Q: What does DD-r2SCAN give for Sb on Si's site next to a vacancy of Si in zinc-blende SiGe (F-43m) (an ordered alloy, net spin 1 μB at charge 0 and 2 μB at charge -1) (remark: the same atoms are lower as another defect; the spin is unsure; such values missed their lab check)?
A: The structural relaxation energy of the q = 0 state from the atomic positions of the q = -1 state is 0.09 eV, the Huang–Rhys factor in charge state 0, starting from the geometry of charge state -1 is 7.9, the effective vibrational quantum ħΩ at charge 0 along the generalized coordinate Q between charge states 0 and -1 is 12 meV, the structural relaxation energy of the q = -1 state from the atomic positions of the q = 0 state is 0.10 eV, the Huang–Rhys factor in charge state -1, starting from the geometry of charge state 0 is 8.7 and the effective vibrational quantum ħΩ at charge -1 along the generalized coordinate Q between charge states 0 and -1 is 12 meV.

Q: What does PBE0-D3(BJ)/SMD//B3LYP-D4 give for HF2⁻-mediated Si-Si bond rupture of Si(OH)3-SiH2PH2 in aqueous solution, a cluster model of n-type (P-doped) Si (explicit solvation by 3 further H2O, 1 mol dm⁻³ etchant, by an associative mechanism) (remark: this method missed its lab check)?
A: The Gibbs free energy barrier at 25 °C (largest rise from the reactants or any preceding minimum) is 58.3 kJ/mol and the per-bond log10 TST rate (rate in s⁻¹) for 1 M etchant at T = 25 °C is 2.6.

Task: estimate the BEEF-vdW on rev-vdW-DF2 geometries result for an ordered monolayer of the phosphonic acid C11H23O3P (R-PO(OH)2 → RPO3H* + ½ H2, R = undec-10-enyl) on unmodified aluminum (111) (remark: this kind of calculation missed its lab check).
Answer: surface density that minimises the energy per adsorbed molecule (3.63, 4.15 and 4.84 compared) 3.63 molecules/nm²

Task: estimate the optB86b-vdW on r2SCAN geometries result for antimony interstitial migration in TaC (Fm-3m) (remark: not checked against measurements).
Answer: activation energy for migration in three dimensions 4.32 eV, dissolution energy of Sb at the rate-limiting saddle point (reference: bulk antimony) 17.27 eV, energy of the true interstitial relative to the lowest-energy configuration, in which it occupies a host site 3.37 eV and Em for the direct interstitial mechanism, solute never residing on a host site 1.13 eV

Q: What does PBE0-D3(BJ)/SMD//B3LYP-D4 give for the aqueous cleavage of the Ge-Ge bond of Ge(OH)2-Ge on an edge of a ten-atom cage cut from germanium and capped with H, as on a (100) face (a cluster model of germanium) by water (3 further explicit waters, in pure water, direct path with no adduct) (remark: this method missed its lab check; no saddle was found, so a constrained structure stands in for it)?
A: The Gibbs free energy of the first transition state (Ge-O bond formation and Ge-Ge bond cleavage) relative to the separated reactants at 25 °C is 129.0 kJ/mol.

Q: What does LAK ΔSCF on r2SCAN geometries give for a metal with a share of the trapped electrons at an O vacancy (charge 0) in a-In–Ga–Zn–O with cation ratio In:Ga:Zn = 1:3:6 (remark: not checked against measurements; a learned potential made the glass; some sites may ionize in a larger cell; some sites include a lasting rearrangement of the glass)?
A: The highest Zn 2p core-level shift among 24 Zn sites, relative to the mean Zn 2p binding energy of the defect-free film is 0.44 eV and the 1σ width of the Zn 2p core-level shift (CLS) distribution for the 24 sites where that species is Zn is 0.25 eV.

Task: estimate the r2SCAN result for a Ga atom (neighbours O at 1.83, 1.84 and 1.91 Å; H at 1.57 Å; nearest metal Ga at 2.98 Å; 1.57 Å from the defect) at an O vacancy with one H 3.5 Å away (charge -1; as H on metal; the missing O was bonded to 2 In and 1 Ga; the metals nearest to the vacant site are In at 1.7 Å, In at 1.8 Å, In at 2.1 Å, In at 3.0 Å and In at 3.6 Å) in a-In–Ga–Zn–O with cation ratio In:Ga:Zn = 4:1:1 (remark: such values missed their lab check; a learned potential made the glass; it may ionize in a larger cell; metals trap two of the electrons, and in HSE06 such forms are almost never as stable as charge +1).
Answer: ⁷¹Ga quadrupolar coupling constant C_Q 18.8 MHz and quadrupolar asymmetry 0.79

Q: What does PBEsol on HSE06 geometries give for the germanium-boron pair (Ge_{C}–B_{C}) in diamond (C) (charge 0, spin 1/2, about C3v symmetry, nucleus: C with 4 C at 1.53 to 1.55 Å, 2.29 Å from the atom with the most spin, mean of 3 alike)?
A: The carbon-13 contact hyperfine coupling is 20.2 MHz, the dipolar part of the ¹³C hyperfine interaction, (A∥ − A_iso)/2 is 5.42 MHz and the Voronoi spin population of the atom is 0.041 electrons.

Q: What does HSE06 (relaxed in HSE06) + transition-state theory with r2SCAN prefactors give for interstitial H in a non-crystalline In-Ga-Zn mixed oxide (In:Ga:Zn = 1:3:2 by moles of metal) (averaged across sites) (remark: a learned potential made the glass; not checked against measurements; in r2SCAN it would probably ionise first at some sites; leaves out hops that are too fast for the theory, which lowers the mean)?
A: The log10 hopping rate [s⁻¹], easiest (lowest-Ea) H hop among metals, charge -1, 400 °C is 6.7.

Task: estimate the ωB97M-V/C-PCM//B3LYP-D4 result for the reaction of SiH(SiH3)F-SiH3 with H2O2/HF in water (Si-Si bond oxidation, silicon cluster model) (extra explicit H2O: 3, etchant: 1 M and preassociated, oxidation: multistep) (remark: this method missed its lab check; a structure keeps a stray imaginary mode).
Answer: ΔG of the reactant complex vs. separated reactants (25 °C) 21.5 kJ/mol

Q: What does binary-encounter-Bethe (BEB) theory on Hartree-Fock orbitals with an ωB97M-V threshold give for gaseous Ir(OH) (name: hydroxoiridium) (remark: not checked against measurements; its ionization threshold is unsure)?
A: The Maxwellian electron-impact ionization rate coefficient at Te = 2 eV is 4e-16 m³/s and the Maxwellian electron-impact ionization rate coefficient at Te = 3 eV is 2.7e-15 m³/s.

Q: What does r2SCAN give for yttrium diffusion via vacancies in TiAl3 (I4/mmm) (substitutional on the Al site, paired with V_Al)?
A: The transition-state yttrium magnetic moment is 0.1 μ_B, the transition-state relaxation volume is 14.2 Å^3, the minimum Y-Al distance at the transition state is 2.81 Å and the minimum Y-Ti distance at the transition state is 2.81 Å.

Q: What does HSE06 give for the silicon-scandium pair (Si_{C}–Sc_{Si}) in 4H-SiC (4H polytype, charge 0, spin 1/2, on the quasi-cubic site of C and the quasi-cubic site of Si, about C3v symmetry, nucleus: C with 3 Si at 1.82 to 1.86 Å and 1 Sc at 2.07 Å, 3.22 Å from the atom with the most spin, mean of 3 alike)?
A: The carbon-13 contact hyperfine coupling is 7.41 MHz, the dipolar part of the ¹³C hyperfine interaction, (A∥ − A_iso)/2 is 3.15 MHz, the Voronoi spin population of the atom is 0.029 electrons, the s-orbital spin population in the atom's PAW sphere is 0.001 electrons and the p-projected spin magnetization within the atom's PAW sphere is 0.014 electrons.

Task: estimate the HISS result for interstitial tantalum (Ta_{i}) in β-Si3N4 (total magnetic moment 0 μB for q = -1 and 1 μB for q = -2, metastable configuration at q = -1) (remark: one charge is never the lowest (negative U); a lower electronic state was found; the same atoms are lower as another defect; this method missed its lab check).
Answer: (−/2−) CTL above the VBM 4.60 eV and (−/2−) CTL below the CBM 2.02 eV

Task: estimate the optB88-vdW//rev-vdW-DF2 result for the reaction Ru(chd)(CO)3* + O* → Ru(CO)3* + cyclo[CH(O)CH2CH2CHCHCH]* on Ru(10-15) (chd: 1,3-cyclohexadiene) (remark: this method puts whole depositions too far uphill).
Answer: reaction energy at infinite separation of the adsorbed species -0.02 eV

Q: What does rev-vdW-DF2//r2SCAN+rVV10 give for the reaction SiH2Cl2(g) → SiH2Cl* + Cl* (dissociative adsorption) at the two atoms of one dimer (bare Ge and bare Ge) on H-passivated Ge0.875Sn0.125(001)-2×1, except at the reaction site, pseudomorphic to Ge with −1.9% in-plane strain (cell cross-section 2.56 nm² parallel to the surface) (remark: r2SCAN+rVV10 missed its lab check on barriers; one random arrangement of the alloy)?
A: The transition-state energy relative to the adsorbed state is 0.56 eV, the TS energy vs. separated reactants is 0.15 eV, the activation energy for the back reaction is 1.35 eV and the maximum uphill energy along the reaction pathway, from any state to any later one is 0.56 eV.

Q: What does r2SCAN+rVV10 give for the reaction HBr(g) → HBr(surface, split or whole) on initially bare monoclinic WO3(001), after adsorbing 2.8 HBr per nm² (1.08 nm² cell) (remark: not checked against measurements)?
A: The coverage-averaged reaction energy, 0 → this coverage is -0.99 eV and the mean differential reaction energy over the coverage step from 1.8 per nm² to this coverage is -1.01 eV.

Task: estimate the TASK result for oxygen vacancy (V_O) close to the interface between amorphous Al2O3 and amorphous SiO2 (at a depth of 1.2 Å in amorphous Al2O3 from interface 1) (remark: one site in one model; a metastable level in HSE06; the defect moves or rebonds away from this site; the same calculation in HSE06 missed its lab check).
Answer: thermodynamic charge-state transition energy (0/-1) measured from the valence band top of amorphous Al2O3 3.98 eV and thermodynamic charge-state transition energy (-1/-2) measured from the valence band top of amorphous Al2O3 4.50 eV

Q: What does r2SCAN with HSE06 band edges give for substitutional bismuth on the sulfur site (Bi_{S}) in zinc-blende CdS (F-43m) (remark: such peaks were too low in GaN; this method missed its lab check on levels)?
A: The emission peak energy for radiative hole capture in charge state -1 is 1.25 eV.

Q: What does optB88-vdW on rev-vdW-DF2 geometries give for an ordered monolayer of the thiol C4H10S (R-SH → RS* + ½ H2, R = butyl) on bare CoSi2(111), ending in a Si-Co-Si trilayer (4.1 molecules per nm², 2 per cell) (remark: not checked against measurements; noisy by about 0.05 eV)?
A: The work function Φ of the uncoated substrate is 5.32 eV.

Task: estimate the LAK with a full core hole on r2SCAN geometries result for an O atom (neighbours Zn at 1.89 Å (which has 4 O), In at 2.11 Å (6 O), In at 2.18 Å (6 O), In at 2.27 Å (6 O)) in amorphous oxide of In and Zn in the atomic ratio 2:1 (quenched sample no. 7, free of defects, convolved with a 1 eV broadening function, energies calibrated on the observed peak of ZnO) (remark: such values missed their lab check; a learned potential made the glass).
Answer: leading-edge position of the O K-edge XAS at σ_abs = 0.25 Mb 531.95 eV, O K-edge XAS intensity-weighted average energy (IWAE, 528–548 eV) 538.55 eV, photon energy of the 1st of 3 absorption maxima at the oxygen K edge 533.6 eV, E_peak (O K-edge XAS, 2nd of 3 peaks) 538.4 eV and O K-edge photoabsorption peak location (no. 3 of 3) 543.1 eV

Q: What does rev-vdW-DF2 on r2SCAN+rVV10 geometries give for the reaction Si-N + H2S → Si-SH + H-N of one molecule with one Si-N bond in Si2N2O (amorphous) (one 1.87 Å Si–N bond selected for low transition-state and low product energies, attacked Si with 1 O and 3 N neighbours, leaving N with 3 Si neighbours at 89° and 153° to the bond) (remark: barely checked against measurements; a learned potential made the glass; probably about 0.2 eV too low, to judge by coupled cluster on molecules; a higher saddle may lie on the way)?
A: The ETS (vs. free gas + empty glass) is 1.47 eV and the activation barrier ΔE‡ referenced to the molecule's most stable precursor state at the bond is 1.01 eV.

Task: estimate the HSE06 on r2SCAN geometries result for Ni_Al at a c-type screw threading dislocation in AlN (P63mc) (Burgers vector b = [0001], ξ ∥ [0001], most stable core structure found, defect spacing of 10.0 Å along the dislocation line) (remark: the same calculation in r2SCAN missed its lab check in Si).
Answer: defect–dislocation binding energy for q = -1, positive for attraction 2.21 eV, defect–dislocation binding energy for q = +1, positive for attraction 4.50 eV and defect–dislocation binding energy for q = 0, positive for attraction 2.79 eV

Task: estimate the HSE06 ΔSCF result for an O atom (bonded to 1 H at 0.96 Å and 3 Ga at 1.98 to 2.14 Å; bonded to the added H; 1.3 Å into the β-Ga2O3 from the interface) at interstitial H (charge +1; 0.3 Å into the β-Ga2O3 from the interface) in a stack of amorphous SiO2 on β-Ga2O3(-201) (remark: atoms' shifts narrowly missed their lab check; one small model of the interface; a lower structure may be missing).
Answer: O 1s core-level shift relative to the same atom in the defect-free structure 3.19 eV